{"formula": "orthorhombic LaFeO3", "sg": "Pnma", "case": "(001) surface, ending in 2 O over O, from the bulk band edges", "xc": "r2SCAN+U", "electron affinity [eV]": 3.00}
{"formula": "BaNd2CoO5", "sg": "Immm", "case": "(100) surface, ending in BaNd2CoO5 over BaNd2CoO5, from the bulk band edges", "xc": "r2SCAN+U", "remark": "4f levels left out", "electron affinity [eV]": 1.22}